Mo3ReS8 [#44], +0.75% uniaxial strain along [100] / GFN1-xTB (tight binding) (remark: doubtful: it relaxed to a cell whose proportions differ from the given one's by over 8%) / volume: 17.8 Å³ per atom
ordered GaP0.25As0.75 [#38], +3.6% uniaxial strain along [100] / SevenNet-l3i5 (machine-learned potential) / volume: 23.3 Å³ per atom